## Al2NP in Pmc2_1
r²SCAN+D3(BJ)-ATM results
electron effective mass: 0.26 electron masses

## Mo6W5Ta in Immm
EAM (force field) results
volume: 16.0 Å³ per atom

## ordered Hf0.5Zr0.5Mo2O8 in C2/m
SG4 results
electron effective mass: 1.01 electron masses

## Zr4C2AsSe in P-6m2
HSE06 results
volume: 16.2 Å³ per atom